Calculated properties

crystal & symmetry & theory & remark & E$_f$ [eV/atom] \\
\hline
La$_3$Lu$_3$Bi$_2$O$_6$ & Cm, #8 & mBEEF & doubtful: it includes the strain energy of another functional's geometry & -2.95 \\
BaCu$_2$Si$_2$N & I4/mmm, #139 & r2SCAN+rVV10 & - & -0.58 \\
AuIn2SnBi & P3m1 & DFT-r2SCAN & - & -0.04 \\
Cu$_2$HgSnSe$_2$STe & Cm, #8 & DFT-r2SCAN & - & -0.31 \\
ZnN & F$\bar{4}$3m, #216 & DFT (LDA) & - & 0.33 \\
Mo$_2$RuNi & P4/mmm, #123 & DFT (LDA) & - & -0.04 \\
VFe4AlGe2 & R-3m & DFT-HSE06 & doubtful: it includes the strain energy of another functional's geometry & 0.18 \\
Ca2RuZn6 & P-3m1 & optB88-vdW & - & -0.25 \\
ScTi$_2$N & Cmmm, #65 & r2SCAN+SOC & - & -1.04 \\
Ag2SnS2Se & Cmc21 & DFT-PBEsol & - & -0.23 \\
Sn$_4$S$_2$SeTe & Cm, #8 & DFT-r2SCAN & - & -0.36 \\
Cs$_6$OTe$_2$ & Fm$\bar{3}$m, #225 & SevenNet-l3i5 (machine-learned potential) & - & -1.03 \\
RaS$_2$ & C2/c, #15 & LAK & doubtful: it includes the strain energy of another functional's geometry & -1.63 \\
MgSnO3 & P21/m & SevenNet-0+D3(BJ) (machine-learned potential) & - & -2.01 \\
PtRu$_3$ & Pm$\bar{3}$m, #221 & RPA@r2SCAN & - & 0.04 \\
Ti$_2$FeH$_2$ & I4/mmm, #139 & RPA@r2SCAN & - & -0.37 \\
Mg$_2$CdO$_3$ & Cmcm, #63 & DFT-HSE06 & doubtful: it includes the strain energy of another functional's geometry & -2.14 \\
Ti$_3$Ni$_2$Ga & P4/mmm, #123 & WC & doubtful: it includes the strain energy of another functional's geometry & -0.41 \\
ZnZrTa & Cmme, #67 & PET-OMAD-S (machine-learned potential) & - & -0.03 \\
ScTaTi$_2$P$_2$ & I4mm, #107 & DFT-r2SCAN & - & -1.09 \\
ScGa$_2$N$_3$ & Imm2, #44 & RPA@r2SCAN & - & -0.92 \\
NaPbIrH$_6$ & P3m1, #156 & TM & - & -0.11 \\
GaGe2Sb & I-42d & optB88-vdW & doubtful: it includes the strain energy of another functional's geometry & 0.02 \\
CsScCdI$_6$ & P312, #149 & DFT-PBEsol & - & -1.29 \\
Ti2Nb4C3 & P-3m1 & PET-OMAD-S (machine-learned potential) & - & -0.61 \\
Ti$_4$NbVSi$_4$ & P4/m, #83 & AM05 & - & -0.82 \\
Cu2Ga & P-3m1 & DFT-PBEsol & - & -0.10 \\
In3Ga2B2Bi7 & R3m & r2SCAN+SOC & - & 0.36 \\
NbRu$_3$Al$_2$ & Cmmm, #65 & DFT (LDA) & doubtful: it includes the strain energy of another functional's geometry & -0.62 \\
Sc$_5$C & R$\bar{3}$m, #166 & DFT-r2SCAN & - & -0.28 \\
K$_2$TlAsCl$_6$ & R3, #146 & DFT (LDA) & doubtful: it includes the strain energy of another functional's geometry & -1.39 \\
MgCu$_2$S$_2$Se & I$\bar{4}$m2, #119 & PET-MAD-S 1.6 (machine-learned potential) & - & -0.66 \\